Calculated properties

MgCdZn2S4 in R3m, rhombohedral, biaxially strained by +1.5% in the (0001) plane by r²SCAN → perpendicular strain ε_⊥ along the (0001) normal -1.095 %
AgZnIn2 in R-3m, rhombohedral, biaxially strained by -2.4% in the (0001) plane by r²SCAN → perpendicular strain ε_⊥ along the (0001) normal 1.910 %
Hf3SnSe7Te in P3m1, trigonal, biaxially strained by +0.8% in the (0001) plane by r²SCAN+rVV10 → perpendicular strain ε_⊥ along the (0001) normal -0.451 %
Al6BAs7 in R3m, rhombohedral, biaxially strained by +2.25% in the (0001) plane by HSE06 → perpendicular strain ε_⊥ along the (0001) normal -1.024 %
LaHgSbS in R-3m, rhombohedral, biaxially strained by -3.6% in the (0001) plane by r²SCAN → perpendicular strain ε_⊥ along the (0001) normal 2.680 %
MnTe2 in R-3m, -1.6% biaxial strain in the (0001) plane by rev-vdW-DF2 → perpendicular strain ε_⊥ along the (0001) normal 1.912 %
Ag2WBr6 in R-3, rhombohedral, biaxially strained by +0.75% in the (0001) plane by r²SCAN+rVV10 → perpendicular strain ε_⊥ along the (0001) normal -0.566 %
Ta3ReS8 in P-6m2, +1.5% biaxial strain in the (0001) plane by r²SCAN+D3(BJ) → perpendicular strain ε_⊥ along the (0001) normal -0.266 %